Computed values

HfZnGe (space group I4/mmm, tetragonal)
functional: r2SCAN
Drude plasma energy ħΩ_p: 4.49 eV
Fermi velocity v_F (rms): 6.20 ×10⁵ m/s
electrical resistivity times electron MFP: 16.4 ×10⁻¹⁶ Ω m²
minimum unscreened plasma frequency: 3.22 eV
maximum plasma frequency: 5.01 eV
ρ × λ (best axis): 13.6 ×10⁻¹⁶ Ω m²

SrCu8P4 (space group I4/m, tetragonal)
functional: r2SCAN
Drude plasma energy ħΩ_p: 3.44 eV
Fermi velocity v_F (rms): 4.80 ×10⁵ m/s
electrical resistivity times electron MFP: 20.8 ×10⁻¹⁶ Ω m²
minimum unscreened plasma frequency: 2.73 eV
maximum plasma frequency: 4.53 eV
ρ × λ (best axis): 12.4 ×10⁻¹⁶ Ω m²

TaNiRhPd (space group Pmmm, orthorhombic)
functional: r2SCAN
Drude plasma energy ħΩ_p: 2.95 eV
Fermi velocity v_F (rms): 5.86 ×10⁵ m/s
electrical resistivity times electron MFP: 37.7 ×10⁻¹⁶ Ω m²
minimum unscreened plasma frequency: 2.81 eV
maximum plasma frequency: 3.16 eV
ρ × λ (best axis): 34.9 ×10⁻¹⁶ Ω m²

In3Ga2Sn4 (space group C2/c, monoclinic)
functional: r2SCAN
Drude plasma energy ħΩ_p: 4.01 eV
Fermi velocity v_F (rms): 6.55 ×10⁵ m/s
electrical resistivity times electron MFP: 21.7 ×10⁻¹⁶ Ω m²
minimum unscreened plasma frequency: 3.31 eV
maximum plasma frequency: 4.48 eV
ρ × λ (best axis): 18.3 ×10⁻¹⁶ Ω m²

CaPt5Sb2 (space group Immm, orthorhombic)
functional: r2SCAN
Drude plasma energy ħΩ_p: 3.66 eV
Fermi velocity v_F (rms): 3.62 ×10⁵ m/s
electrical resistivity times electron MFP: 15.1 ×10⁻¹⁶ Ω m²
minimum unscreened plasma frequency: 3.49 eV
maximum plasma frequency: 3.87 eV
ρ × λ (best axis): 14.6 ×10⁻¹⁶ Ω m²

ScCo2RhB (space group P4/mmm, tetragonal)
functional: r2SCAN
Drude plasma energy ħΩ_p: 2.17 eV
Fermi velocity v_F (rms): 2.69 ×10⁵ m/s
electrical resistivity times electron MFP: 29.5 ×10⁻¹⁶ Ω m²
minimum unscreened plasma frequency: 1.70 eV
maximum plasma frequency: 2.37 eV
ρ × λ (best axis): 25.5 ×10⁻¹⁶ Ω m²

TiRuRhSb (space group I-4m2, tetragonal)
functional: r2SCAN
Drude plasma energy ħΩ_p: 2.09 eV
Fermi velocity v_F (rms): 3.94 ×10⁵ m/s
electrical resistivity times electron MFP: 50.9 ×10⁻¹⁶ Ω m²
minimum unscreened plasma frequency: 1.48 eV
maximum plasma frequency: 2.95 eV
ρ × λ (best axis): 27.1 ×10⁻¹⁶ Ω m²

Sr2Ca2Ni3C5 (space group C2/m, monoclinic)
functional: r2SCAN
Drude plasma energy ħΩ_p: 1.38 eV
Fermi velocity v_F (rms): 2.57 ×10⁵ m/s
electrical resistivity times electron MFP: 69.9 ×10⁻¹⁶ Ω m²
minimum unscreened plasma frequency: 0.68 eV
maximum plasma frequency: 1.91 eV
ρ × λ (best axis): 39.4 ×10⁻¹⁶ Ω m²

Mg4Ir3Zn (space group I4/mmm, tetragonal)
functional: r2SCAN
Drude plasma energy ħΩ_p: 5.24 eV
Fermi velocity v_F (rms): 8.00 ×10⁵ m/s
electrical resistivity times electron MFP: 14.9 ×10⁻¹⁶ Ω m²
minimum unscreened plasma frequency: 5.03 eV
maximum plasma frequency: 5.65 eV
ρ × λ (best axis): 13.9 ×10⁻¹⁶ Ω m²

BaCu2Zn (space group R-3m, rhombohedral)
functional: r2SCAN
Drude plasma energy ħΩ_p: 5.15 eV
Fermi velocity v_F (rms): 6.08 ×10⁵ m/s
electrical resistivity times electron MFP: 13.0 ×10⁻¹⁶ Ω m²
minimum unscreened plasma frequency: 3.19 eV
maximum plasma frequency: 5.89 eV
ρ × λ (best axis): 10.7 ×10⁻¹⁶ Ω m²

LaMgSn6 (space group P4/mmm, tetragonal)
functional: r2SCAN
Drude plasma energy ħΩ_p: 5.72 eV
Fermi velocity v_F (rms): 8.19 ×10⁵ m/s
electrical resistivity times electron MFP: 13.3 ×10⁻¹⁶ Ω m²
minimum unscreened plasma frequency: 5.55 eV
maximum plasma frequency: 6.06 eV
ρ × λ (best axis): 11.5 ×10⁻¹⁶ Ω m²

Sr2Rh3PtSb4 (space group P-4m2, tetragonal)
functional: r2SCAN
Drude plasma energy ħΩ_p: 4.19 eV
Fermi velocity v_F (rms): 5.37 ×10⁵ m/s
electrical resistivity times electron MFP: 15.9 ×10⁻¹⁶ Ω m²
minimum unscreened plasma frequency: 2.63 eV
maximum plasma frequency: 4.78 eV
ρ × λ (best axis): 11.9 ×10⁻¹⁶ Ω m²